MgCd₇O₈ (P3m1) by r2SCAN shifted to the HSE06 gap => calculated blueshift of the absorption onset from the bandgap 0.01 eV, direct absorption onset at α = 10 μm⁻¹ 2.12 eV, optical absorption coefficient for vertical transitions at a wavelength of 589 nm 9.9 per μm, ideal solar cell efficiency for a 0.5 μm thick absorber with direct absorption only 32.1 %
Tl₂Ni₂TeO₆ (C2/m) by r2SCAN+U shifted to the HSE06 gap => calculated blueshift of the absorption onset from the bandgap 0.56 eV, direct absorption onset at α = 10 μm⁻¹ 3.06 eV, optical absorption coefficient for vertical transitions at a wavelength of 589 nm 0.00 per μm, ideal solar cell efficiency for a 0.5 μm thick absorber with direct absorption only 11.2 %
NaLiPaTe3 (Cmcm) by r2SCAN+rVV10 shifted to the HSE06 gap => calculated blueshift of the absorption onset from the bandgap 0.38 eV, direct absorption onset at α = 10 μm⁻¹ 3.56 eV, optical absorption coefficient for vertical transitions at a wavelength of 589 nm 0.00 per μm, ideal solar cell efficiency for a 0.5 μm thick absorber with direct absorption only 8.8 %
Na2AgPaTe4 (P2/m) by r2SCAN+rVV10 shifted to the HSE06 gap => calculated blueshift of the absorption onset from the bandgap 0.14 eV, direct absorption onset at α = 10 μm⁻¹ 1.39 eV, optical absorption coefficient for vertical transitions at a wavelength of 589 nm 21 per μm, ideal solar cell efficiency for a 0.5 μm thick absorber with direct absorption only 26.5 %
Cs₂PaU₂S₆ (C2/m) by r2SCAN+rVV10 shifted to the HSE06 gap => calculated blueshift of the absorption onset from the bandgap 0.02 eV, direct absorption onset at α = 10 μm⁻¹ 0.99 eV, optical absorption coefficient for vertical transitions at a wavelength of 589 nm 12 per μm, ideal solar cell efficiency for a 0.5 μm thick absorber with direct absorption only 26.9 %
HfTeSe4 (P2/m) by r2SCAN+rVV10 shifted to the HSE06 gap => calculated blueshift of the absorption onset from the bandgap 0.18 eV, direct absorption onset at α = 10 μm⁻¹ 1.73 eV, optical absorption coefficient for vertical transitions at a wavelength of 589 nm 43 per μm, ideal solar cell efficiency for a 0.5 μm thick absorber with direct absorption only 29.2 %
Rb2Yb2SbP (P4mm) by r2SCAN+rVV10 shifted to the HSE06 gap => calculated blueshift of the absorption onset from the bandgap 0.14 eV, direct absorption onset at α = 10 μm⁻¹ 1.91 eV, optical absorption coefficient for vertical transitions at a wavelength of 589 nm 16 per μm, ideal solar cell efficiency for a 0.5 μm thick absorber with direct absorption only 25.9 %
ZnGaAlTe₃Se (P1) by r2SCAN+rVV10 shifted to the HSE06 gap => calculated blueshift of the absorption onset from the bandgap 0.40 eV, direct absorption onset at α = 10 μm⁻¹ 2.85 eV, optical absorption coefficient for vertical transitions at a wavelength of 589 nm 0.00 per μm, ideal solar cell efficiency for a 0.5 μm thick absorber with direct absorption only 9.7 %
DyAg5F8 (I-4) by r2SCAN shifted to the HSE06 gap (remark: 4f levels left out) => calculated blueshift of the absorption onset from the bandgap 0.71 eV, direct absorption onset at α = 10 μm⁻¹ 5.60 eV, optical absorption coefficient for vertical transitions at a wavelength of 589 nm 0.00 per μm, ideal solar cell efficiency for a 0.5 μm thick absorber with direct absorption only 2.9 %
K₃Sr₃AlP₄ (P6₃mc) by r2SCAN+rVV10 shifted to the HSE06 gap => calculated blueshift of the absorption onset from the bandgap 0.13 eV, direct absorption onset at α = 10 μm⁻¹ 2.75 eV, optical absorption coefficient for vertical transitions at a wavelength of 589 nm 3.0 per μm, ideal solar cell efficiency for a 0.5 μm thick absorber with direct absorption only 23.1 %
PbPdF₅ (C2/c) by r2SCAN shifted to the HSE06 gap => calculated blueshift of the absorption onset from the bandgap 0.05 eV, direct absorption onset at α = 10 μm⁻¹ 3.09 eV, optical absorption coefficient for vertical transitions at a wavelength of 589 nm 0.00 per μm, ideal solar cell efficiency for a 0.5 μm thick absorber with direct absorption only 3.5 %
MgMn₅Ti(PO₄)₆ (P1) by r2SCAN+U shifted to the HSE06 gap => calculated blueshift of the absorption onset from the bandgap 0.55 eV, direct absorption onset at α = 10 μm⁻¹ 2.62 eV, optical absorption coefficient for vertical transitions at a wavelength of 589 nm 0.00 per μm, ideal solar cell efficiency for a 0.5 μm thick absorber with direct absorption only 6.3 %
C₁₁H₁₁AgN₂O₃S (P1̄) by r2SCAN+rVV10 shifted to the HSE06 gap => calculated blueshift of the absorption onset from the bandgap 0.05 eV, direct absorption onset at α = 10 μm⁻¹ 4.76 eV, optical absorption coefficient for vertical transitions at a wavelength of 589 nm 0.00 per μm, ideal solar cell efficiency for a 0.5 μm thick absorber with direct absorption only 5.6 %
HgCdSnSe₄ (I4̄) by r2SCAN+rVV10 shifted to the HSE06 gap => calculated blueshift of the absorption onset from the bandgap 0.05 eV, direct absorption onset at α = 10 μm⁻¹ 2.46 eV, optical absorption coefficient for vertical transitions at a wavelength of 589 nm 6.4 per μm, ideal solar cell efficiency for a 0.5 μm thick absorber with direct absorption only 31.0 %
BaCeCuSe₃ (Cmcm) by r2SCAN+rVV10 shifted to the HSE06 gap => calculated blueshift of the absorption onset from the bandgap 0.87 eV, direct absorption onset at α = 10 μm⁻¹ 4.13 eV, optical absorption coefficient for vertical transitions at a wavelength of 589 nm 0.00 per μm, ideal solar cell efficiency for a 0.5 μm thick absorber with direct absorption only 4.7 %
KFe2O4(O2) (P-1) by r2SCAN+U shifted to the HSE06 gap => calculated blueshift of the absorption onset from the bandgap 0.06 eV, direct absorption onset at α = 10 μm⁻¹ 2.05 eV, optical absorption coefficient for vertical transitions at a wavelength of 589 nm 20 per μm, ideal solar cell efficiency for a 0.5 μm thick absorber with direct absorption only 22.6 %
Nd₃IrO₇ (P2₁/c) by r2SCAN shifted to the HSE06 gap (remark: 4f levels left out) => calculated blueshift of the absorption onset from the bandgap 0.06 eV, direct absorption onset at α = 10 μm⁻¹ 2.01 eV, optical absorption coefficient for vertical transitions at a wavelength of 589 nm 9.0 per μm, ideal solar cell efficiency for a 0.5 μm thick absorber with direct absorption only 23.1 %
TlPu₂Br₆ (P3̄1m) by r2SCAN+rVV10 shifted to the HSE06 gap => calculated blueshift of the absorption onset from the bandgap 0.00 eV, direct absorption onset at α = 10 μm⁻¹ 0.65 eV, optical absorption coefficient for vertical transitions at a wavelength of 589 nm 0.51 per μm, ideal solar cell efficiency for a 0.5 μm thick absorber with direct absorption only 7.5 %
LiBiNpS₄ (Imma) by r2SCAN+rVV10 shifted to the HSE06 gap => calculated blueshift of the absorption onset from the bandgap 0.48 eV, direct absorption onset at α = 10 μm⁻¹ 3.65 eV, optical absorption coefficient for vertical transitions at a wavelength of 589 nm 0.21 per μm, ideal solar cell efficiency for a 0.5 μm thick absorber with direct absorption only 14.1 %
Cu₂O(PO₄) (Pnnm) by r2SCAN shifted to the HSE06 gap => calculated blueshift of the absorption onset from the bandgap 0.01 eV, direct absorption onset at α = 10 μm⁻¹ 1.63 eV, optical absorption coefficient for vertical transitions at a wavelength of 589 nm 39 per μm, ideal solar cell efficiency for a 0.5 μm thick absorber with direct absorption only 30.7 %
Tl2VBr2Cl4 (Immm) by r2SCAN+U+rVV10 shifted to the HSE06 gap => calculated blueshift of the absorption onset from the bandgap 0.45 eV, direct absorption onset at α = 10 μm⁻¹ 2.37 eV, optical absorption coefficient for vertical transitions at a wavelength of 589 nm 1.5 per μm, ideal solar cell efficiency for a 0.5 μm thick absorber with direct absorption only 17.1 %
Sr₂ZnSbAs (Cmc2₁) by r2SCAN+rVV10 shifted to the HSE06 gap => calculated blueshift of the absorption onset from the bandgap 0.30 eV, direct absorption onset at α = 10 μm⁻¹ 2.17 eV, optical absorption coefficient for vertical transitions at a wavelength of 589 nm 9.4 per μm, ideal solar cell efficiency for a 0.5 μm thick absorber with direct absorption only 20.5 %
K₂Os₃WO₁₂ (Cm) by r2SCAN shifted to the HSE06 gap => calculated blueshift of the absorption onset from the bandgap 0.15 eV, direct absorption onset at α = 10 μm⁻¹ 0.83 eV, optical absorption coefficient for vertical transitions at a wavelength of 589 nm 37 per μm, ideal solar cell efficiency for a 0.5 μm thick absorber with direct absorption only 19.6 %
MgHgSe₂ (Pmn2₁) by r2SCAN+rVV10 shifted to the HSE06 gap => calculated blueshift of the absorption onset from the bandgap 0.13 eV, direct absorption onset at α = 10 μm⁻¹ 2.37 eV, optical absorption coefficient for vertical transitions at a wavelength of 589 nm 6.9 per μm, ideal solar cell efficiency for a 0.5 μm thick absorber with direct absorption only 29.2 %
AuSbSe (C2/c) by r2SCAN+rVV10 shifted to the HSE06 gap => calculated blueshift of the absorption onset from the bandgap 0.41 eV, direct absorption onset at α = 10 μm⁻¹ 1.06 eV, optical absorption coefficient for vertical transitions at a wavelength of 589 nm 70 per μm, ideal solar cell efficiency for a 0.5 μm thick absorber with direct absorption only 7.8 %
ZnNiCrO(PO₄)₂ (Pnma) by r2SCAN+U shifted to the HSE06 gap => calculated blueshift of the absorption onset from the bandgap 0.29 eV, direct absorption onset at α = 10 μm⁻¹ 3.13 eV, optical absorption coefficient for vertical transitions at a wavelength of 589 nm 0.00 per μm, ideal solar cell efficiency for a 0.5 μm thick absorber with direct absorption only 7.7 %
K₄Sc₃RuO₈ (R3̄m) by r2SCAN shifted to the HSE06 gap => calculated blueshift of the absorption onset from the bandgap 0.17 eV, direct absorption onset at α = 10 μm⁻¹ 3.48 eV, optical absorption coefficient for vertical transitions at a wavelength of 589 nm 0.00 per μm, ideal solar cell efficiency for a 0.5 μm thick absorber with direct absorption only 4.7 %
BiAlSCl4 (I-4) by r2SCAN shifted to the HSE06 gap + SOC => calculated blueshift of the absorption onset from the bandgap 0.27 eV, direct absorption onset at α = 10 μm⁻¹ 3.52 eV, optical absorption coefficient for vertical transitions at a wavelength of 589 nm 0.00 per μm, ideal solar cell efficiency for a 0.5 μm thick absorber with direct absorption only 5.9 %
RbNaOsO₄ (I4̄) by r2SCAN shifted to the HSE06 gap => calculated blueshift of the absorption onset from the bandgap 0.16 eV, direct absorption onset at α = 10 μm⁻¹ 2.82 eV, optical absorption coefficient for vertical transitions at a wavelength of 589 nm 0.00 per μm, ideal solar cell efficiency for a 0.5 μm thick absorber with direct absorption only 5.3 %
Ba2TeSe4 (P21/m) by r2SCAN+rVV10 shifted to the HSE06 gap => calculated blueshift of the absorption onset from the bandgap 0.18 eV, direct absorption onset at α = 10 μm⁻¹ 1.91 eV, optical absorption coefficient for vertical transitions at a wavelength of 589 nm 23 per μm, ideal solar cell efficiency for a 0.5 μm thick absorber with direct absorption only 26.6 %
K2AgPaSe4 (P2/m) by r2SCAN+rVV10 shifted to the HSE06 gap => calculated blueshift of the absorption onset from the bandgap 0.15 eV, direct absorption onset at α = 10 μm⁻¹ 2.03 eV, optical absorption coefficient for vertical transitions at a wavelength of 589 nm 13 per μm, ideal solar cell efficiency for a 0.5 μm thick absorber with direct absorption only 25.9 %
Li2BiSbTe4 (P2/m) by r2SCAN shifted to the HSE06 gap + SOC => calculated blueshift of the absorption onset from the bandgap 0.10 eV, direct absorption onset at α = 10 μm⁻¹ 1.31 eV, optical absorption coefficient for vertical transitions at a wavelength of 589 nm 41 per μm, ideal solar cell efficiency for a 0.5 μm thick absorber with direct absorption only 20.1 %